Simulation summary

When Li2HfCl6 in R-3 is calculated with DFT-LDA, the hole effective mass (harmonic mean over directions) is 1.053 m0, the Hill shear modulus is 12.49 GPa, the VRH Young's modulus is 31.40 GPa, the elastic tensor component C11 is 56.28 GPa and the elastic tensor component C12 is 16.06 GPa.